Calculated properties

| formula | space group | theory | reciprocal-space spacing of the Weyl points (WPs) closest to the Fermi level with the HSE06 hybrid functional [Å⁻¹] | log10 of the conduction electron concentration in cm⁻³ at 300 K (HSE06) |
|---|---|---|---|---|
| TiRuSi | Pnma, #62 | HSE06 with spin-orbit coupling | 0.00 | 20.1 |